| compound | case | functional | remark | stable charge with the Fermi level at the VBM of In0.5Ga0.5As [e] | stable charge with the Fermi level at the CBM of In0.5Ga0.5As [e] |
|---|---|---|---|---|---|
| V_As near the In0.5Ga0.5As/InP(001) interface, with the In0.5Ga0.5As pseudomorphic | 6.6 Å into In0.5Ga0.5As from interface 1, local environment 2 Ga + 2 In | TASK | one site in one model; shallow levels aren't counted | 1 | -1 |
| missing As atom near the interface of an Al2O3 film on In0.5Ga0.5As(110) | 3.1 Å deep in In0.5Ga0.5As, measured from interface 1 (upper (110) face of In0.5Ga0.5As against Al2O3), 2 Ga + 2 In neighbours | HSE06 | one site in one model; shallow levels aren't counted; includes a wider rearrangement of the stack | 1 | 0.00 |